Calculated properties

According to MACE-MPA-0 (machine-learned potential), WRu2Al (space group Fm-3m) has a bulk modulus of 300 GPa.

According to SevenNet-0 (machine-learned potential), CdSiCS (space group P3m1) (uniaxial strain ε = -1.5% along [0001]) has a lowest optical phonon at the zone centre (negative if imaginary) of 95.66 cm⁻¹.

According to B3LYP, calcite-type cobalt(II) carbonate has a magnetic moment of 0.00 μB/atom.

At the DFT-PBE level, titanium orthosilicate (TiSiO4) (space group P2) (biaxially strained by +3.6% in the (001) plane, cell otherwise fixed) shows an energy relative to the unstrained cell of 18.43 meV/atom and a mean in-plane stress, positive in tension of 5.972 GPa.

At the DFT-r2SCAN level, AlAg (space group C2/m) shows a density of states within about 0.2 eV of the Fermi level of 0.210 states/eV per atom.

At the SevenNet-l3i5 (machine-learned potential) level, Zr2Al3C4 (space group P6_3/mmc) (biaxially strained by +2% in the (11-20) plane, cell otherwise fixed) shows an energy relative to the unstrained cell of 12.70 meV/atom and a mean in-plane stress, positive in tension of 8.043 GPa.

According to PET-OMAD-S (machine-learned potential), Pb6S3SeTe2 (space group C2/m) (uniaxial strain ε = -0.8% along [100]) has a volume of 28.6 Å³/atom.

According to GFN1-xTB (tight binding), Sn5Ge4Si (space group Cm) has a bulk modulus of 65 GPa.